crystal	space group	system	functional	work function [eV]
VRuAg2	P4/nmm	(101) surface, 8.6 Å film	HSE06 hybrid DFT	4.3